At the GGA-PBEsol level, SrCa3Au4P4 (#12) shows a bulk modulus K of 76 GPa.